When a Cu substitutional on Rh in tetragonal Bi₄Rh₄Sr₃ in I4̄2m, tetragonal (1 in 12) is calculated with BEEF-vdW (remark: doubtful: it includes the strain energy of another functional's geometry), the substitution energy E_sub is 0.43 eV.
We ran SevenNet-l3i5 (machine-learned potential) on a Zn substitutional on Cu in cubic Cu₄InPd in F4̄3m, cubic (1 in 16) and found that its substitution energy E_sub is -0.31 eV.
When P substituting for Cd in cinnabar CdTe in P3121 (1 in 12) is calculated with TM (remark: doubtful: it includes the strain energy of another functional's geometry), the substitution energy E_sub is 1.97 eV.
We ran DFT (r2SCAN) on Co substituting for Pt (site 2 of 2) in Pt3Si in Pnma (1 in 24) and found that its substitution energy E_sub is 0.59 eV.
When a Zr substitutional on In in thortveitite-type Ge₂In₂O₇ in C2/m, monoclinic (1 in 6) is calculated with TM (remark: doubtful: it includes the strain energy of another functional's geometry), the substitution energy E_sub is -4.06 eV.
When a Gd substitutional on Y in tetragonal LaRu₂Si₂Y in P4mm, tetragonal (1 in 4) is calculated with PET-OMat-S (machine-learned potential), the substitution energy E_sub is 0.09 eV.
When a Cl substitutional on S (site 7 of 7) in monoclinic S₇TeW₄ in Pm, monoclinic (1 in 28) is calculated with r2SCAN+SOC (remark: doubtful: it includes the strain energy of another functional's geometry), the substitution energy E_sub is 1.32 eV.
When a Nb substitutional on Ti in NiAs-type SeTi (1 in 18) is calculated with SevenNet-0 (machine-learned potential), the substitution energy E_sub is 0.86 eV.
We ran DFT (PBEsol) on Pb substituting for Ga in Zr3GaN2 in P63/mmc (1 in 6) and found that its substitution energy E_sub is 0.43 eV.
When a Cd substitutional on In in orthorhombic InN₆Sc₃Y₂ in Pmmm, orthorhombic (1 in 4) is calculated with DFT (r2SCAN), the substitution energy E_sub is 1.27 eV.
When a Se substitutional on Te (site 2 of 2) in rhombohedral Pd₃RhTe₆ in R3, rhombohedral (1 in 18) is calculated with hybrid DFT (HSE06), the substitution energy E_sub is 0.19 eV.
When a Ti substitutional on vanadium in C15 TaV₂ in Fd3̄m, cubic (1 in 16) is calculated with DFT (r2SCAN), the substitution energy E_sub is 0.72 eV.
When a Zn substitutional on In in D019 InTi₃ in P6₃/mmc, hexagonal (1 in 6) is calculated with DFT (r2SCAN), the substitution energy E_sub is 0.53 eV.
When Bi substituting for Nb in NbPd2 in Immm (1 in 9) is calculated with PET-OMAD-S (machine-learned potential), the substitution energy E_sub is 1.36 eV.
We ran rMS-RPBEl on Sn substituting for In (site 2 of 2) in Mg12PtIn3 in P4/mmm (1 in 6) (remark: doubtful: it includes the strain energy of another functional's geometry) and found that its substitution energy E_sub is -0.20 eV.
We ran MACE-MPA-0 (machine-learned potential) on a S substitutional on P (4-fold site) in orthorhombic MnP₃Pt₇Sr₂ in F222, orthorhombic (1 in 6) and found that its substitution energy E_sub is 0.17 eV.
When Y substituting for Ta in Ta2O5 in Cmmm (1 in 8) is calculated with BLYP (remark: doubtful: it includes the strain energy of another functional's geometry), the substitution energy E_sub is 2.81 eV.
When a Sn substitutional on Nb (site 2 of 2) in triclinic MoNb₂O₈ in P1, triclinic (1 in 6) is calculated with DFT (r2SCAN) (remark: doubtful), the substitution energy E_sub is 6.10 eV.
We ran hybrid DFT (HSE06) on a Si substitutional on Ge in monoclinic GeLi₂S₄Sn in Cm, monoclinic (1 in 4) and found that its substitution energy E_sub is -1.04 eV.
We ran r2SCAN+SOC on In substituting for Cd in CdHg3Se4 in I-42m (1 in 4) (remark: doubtful: it includes the strain energy of another functional's geometry) and found that its substitution energy E_sub is 0.32 eV.
When a Ca substitutional on Ba (site 2 of 2) in monoclinic Ba₂BiNbO₆ in C2/c, monoclinic (1 in 8) is calculated with optB88-vdW (remark: doubtful: it includes the strain energy of another functional's geometry), the substitution energy E_sub is 0.31 eV.
We ran hybrid DFT (HSE06) on Sr substituting for Rb in Rb2Cu2ZrS4 in P-1 (1 in 6) (remark: doubtful: it includes the strain energy of another functional's geometry) and found that its substitution energy E_sub is -0.58 eV.
We ran DFT (PBEsol) on an I substitutional on Se in trigonal Sc₂Se in P3̄m1, trigonal (1 in 9) and found that its substitution energy E_sub is 2.02 eV.
When a Hf substitutional on Ta (site 2 of 3) in tetragonal Mo₄Ta₃Ti in P4/mmm, tetragonal (1 in 12) is calculated with PET-OMat-S (machine-learned potential), the substitution energy E_sub is 0.49 eV.
When a Sb substitutional on P in orthorhombic PScZr₂ in Cmcm, orthorhombic (1 in 6) is calculated with PET-MAD-S 1.6 (machine-learned potential), the substitution energy E_sub is 1.68 eV.
When a Co substitutional on Fe in rhombohedral FeNb₂V₃ in R3̄m, rhombohedral (1 in 4) is calculated with SCAN+rVV10 (remark: doubtful: it includes the strain energy of another functional's geometry), the substitution energy E_sub is 0.02 eV.
When Cd substituting for Pt in fluorite-type PtAl2 in Fm-3m (1 in 16) is calculated with PET-MAD-S 1.6 (machine-learned potential), the substitution energy E_sub is 3.42 eV.
When a Pd substitutional on Pt (next to 6 Bi) in trigonal Bi₃Pt₂Te in P3̄, trigonal (1 in 12) is calculated with r2SCAN+SOC, the substitution energy E_sub is 0.30 eV.
We ran hybrid DFT (HSE06) on a Ge substitutional on Ga (5-fold site) in tetragonal Ga₃LaZn in I4mm, tetragonal (1 in 15) (remark: doubtful: it includes the strain energy of another functional's geometry) and found that its substitution energy E_sub is 0.38 eV.
When a B substitutional on O in cubic OSc₆Y₂ in Fm3̄m, cubic (1 in 4) is calculated with SevenNet-l3i5 (machine-learned potential), the substitution energy E_sub is 5.75 eV.
When a Sb substitutional on Nb (site 2 of 2) in hexagonal MnNb₃Se₆ in P6₃22, hexagonal (1 in 12) is calculated with PET-OMat-S (machine-learned potential), the substitution energy E_sub is 3.73 eV.
When C substituting for N in W3Ni2N in P4132 (1 in 4) is calculated with hybrid DFT (HSE06), the substitution energy E_sub is 0.81 eV.